- NiB(111) (Cmcm)/Sb2S3(101) (Pnma): r2SCAN+rVV10 (remark: this method failed a lab check: work of separation) work of interfacial separation 0.97 J/m^2